Calculated properties

formula	space group	system	functional	remark	result
Nb3Co2Rh	Cm	-	PBEsol	-	density of states within about 0.4 eV of the Fermi level 1.074 states/eV per atom
Al2Ni2Pd2TiHf	No. 31	-	PBEsol	-	density of states within about 0.4 eV of the Fermi level 0.674 states/eV per atom
VNb2N3	No. 8	-	r2SCAN	-	density of states within about 0.4 eV of the Fermi level 0.259 states/eV per atom
NiAg2GeSe4	No. 82	opposite spins on successive (110) layers	r2SCAN	-	density of states within about 0.4 eV of the Fermi level 0.416 states/eV per atom; largest spin moment on one atom 1.043 μB
TaWSSe3	P-3m1	at 8 GPa	rVV10	-	density of states within about 0.4 eV of the Fermi level 0.361 states/eV per atom
Ni2CoIrSi8	No. 166	pressure: 6 GPa	r2SCAN+SOC	-	density of states within about 0.4 eV of the Fermi level 0.172 states/eV per atom
Cu2Ni9Fe	No. 123	+2.4% uniaxial strain parallel to [001]	PBEsol	-	density of states within about 0.4 eV of the Fermi level 1.192 states/eV per atom; spin polarisation near the Fermi level -49.76 %; largest spin moment on one atom 2.727 μB; energy relative to the unstrained cell 2.882 meV/atom; uniaxial stress, positive in tension 3.783 GPa
Pt3PdSe8	No. 148	(0001) plane strained biaxially by +0.8%	r2SCAN	-	density of states within about 0.4 eV of the Fermi level 0.616 states/eV per atom; energy relative to the unstrained cell 1.168 meV/atom; mean in-plane stress, positive in tension 1.139 GPa
In7NAs3Bi3	No. 160	-	vdW-DF3-opt1	-	density of states within about 0.4 eV of the Fermi level 0.188 states/eV per atom
Sn8GePb7	No. 81	pressure: 0.5 GPa	LAK	-	density of states within about 0.4 eV of the Fermi level 0.148 states/eV per atom
Hg2CdCo6Si3	No. 65	-	HISS	doubtful: a missing or small moment may come from starting with too little spin, or none	density of states within about 0.4 eV of the Fermi level 0.317 states/eV per atom
NiV11	No. 71	-	HSE06	doubtful: the average over energy may be far from the value at the Fermi level itself, and can even change the other way	density of states within about 0.4 eV of the Fermi level 0.851 states/eV per atom